Simulation summary

## Na₃MnH₈ (I4̄2m, no. 121)
r²SCAN shifted to the HSE06 gap results
direct absorption onset at α = 1 μm⁻¹: 4.06 eV
calculated absorption onset relative to the band gap: 0.63 eV
direct absorption onset at α = 10 μm⁻¹: 6.14 eV
direct optical absorption coefficient α at λ = 589 nm: 0.00 per μm
ideal solar conversion efficiency of a 0.5 micron thick PV cell without phonon-assisted absorption: 0.0 %